DD-RSH-CAM run on Ca₂BeN₂ (space group I4/mmm) finished: theoretical band gap = 2.49 eV
PBE run on MgH₂P₂O₅ (space group C2) finished: theoretical band gap = 6.07 eV
r2SCAN+U, with Eu²⁺ and U = 5 eV run on CaEu₃Si₂O₈ (space group P-3m1) finished: position of the lowest empty 4f level by r2SCAN+U = 12.4 eV, position of the highest filled 4f level by r2SCAN+U = 1.9 eV
r2SCAN+rVV10 run on Cu₂MnTe₂ (space group R-3m) finished: density = 6.25 g/cm³, cohesive energy = 3.57 eV/atom
r2SCAN+rVV10 run on Sr₂ZnO₂I₂ (space group Cmce) finished: volume = 23.4 Å³ per atom
r²SCAN run on Ca2BN2(N3) (space group C2/m) finished: density = 2.18 g/cm³, cohesive energy = 5.13 eV/atom
r²SCAN run on KScF4 (space group P4/mmm) finished: theoretical band gap = 6.49 eV
HSE06 under pressure (with r2SCAN's cells and pressures) run on Cr(OH)₂ (space group I4₁22) finished: HSE06 gap's slope with the logarithm of the volume = -0.89 eV, least direct HSE06 gap's slope with the logarithm of the volume = -2.02 eV
r²SCAN run on PdF₂ (space group Immm) finished: largest atomic moment = 1.27 μB, magnetisation = 0.00 T, lead of parallel spins over the best other order = -121 meV per magnetic atom
r²SCAN run on BiSI (space group I4/m) finished: magnetic moment = 0.00 μB per atom
DD-r2SCANH with spin-orbit coupling run on NaLaSe₂ (space group R-3m) finished: excess of the least direct gap over the band gap by DD-r2SCANH = 0.57 eV
r²SCAN run on CaCoPt₂Si₂ (space group Cmmm) finished: volume = 15.6 Å³ per atom
HSE06 run on Lu₂BeO₄ (space group I4/mmm) finished: volume = 9.9 Å³ per atom
r2SCANh run on KLaF4 (space group P4/mmm) finished: magnetic moment = 0.00 μB per atom
r²SCAN run on Na₃Hg (space group P6₃/mmc) finished: formation energy = -0.14 eV per atom; vs measured: Na3Hg (phase not stated): formation enthalpy = -46.9 kJ/mol, or -0.122 eV/atom
r²SCAN run on KPtIn₄ (space group P4/mmm) finished: formation energy = -0.27 eV per atom